First-principles data

Compound; System; Method; Remark; Result
monoclinic HfO₂(001) film with Ti₃AlC(001) top and bottom electrodes; "C atom (bonded to 6 Ti at 2.04 to 2.16 Å; 4.0 Å from the defect's centre; 2.0 Å into the electrode from the electrode's outer plane) at a C vacancy (2.0 Å into the electrode from the electrode's outer plane) in a stack"; r²SCAN ΔSCF; "atoms' shifts narrowly missed their lab check; one small model of the interface; the stack's own moments are left out"; defect-induced shift in the C 1s binding energy of the same atom 0.04 eV
(2×1)-reconstructed Si₀.₅Ge₀.₅(100) with each dimer atom capped by a single H; "C atom (in C4H9O; bonded to 2 H, O and C) of reacted butanal (turned into C4H9O (with H from the slab, on Si)), adsorption density 0.82 nm⁻²"; HSE06 ΔSCF on r²SCAN+rVV10 geometries; "not checked against measurements; one random arrangement of the alloy; other products may be lower"; core-level C 1s binding-energy shift (relative to C bonded to H, O and C in gaseous butanal) -3.03 eV
hydroxylated (1̄11) face of monoclinic-phase ZrO₂ bearing 4.5 bridging OH groups per square nanometer; "C atom (in C3H9Si; bonded to 3 H and Si; one of 3 alike) of reacted SiMe3Cl (split into C3H9Si (on O) and Cl (on Zr)), adsorption density 0.75 nm⁻²"; PBEsol ΔSCF on r²SCAN+rVV10 geometries; "not checked against measurements; other products may be lower"; C 1s binding energy minus that of C bonded to 3 H and one Si in Si(CH3)3Cl gas -1.09 eV
TiN(100) (clean surface); "C atom (bonded to 3 H and C; one of 2 alike) of intact adsorbed tricarbonyl(2,3-dimethylbutadiene)ruthenium, adsorption density 0.86 nm⁻²"; r²SCAN ΔSCF on r²SCAN+rVV10 geometries; "not checked against measurements; the hole is probably overscreened in this small cell; a charge-transfer final state, so the main line may lie higher"; "core-level C 1s binding-energy shift (relative to C bonded to 3 H and C in gaseous Ru(dmbd)(CO)3, after adding the adsorbate-free surface's work function) -2.28 eV; final-state (screening) part of the C 1s shift (relative to C bonded to 3 H and C in gaseous Ru(dmbd)(CO)3, after adding the adsorbate-free surface's work function) -1.52 eV"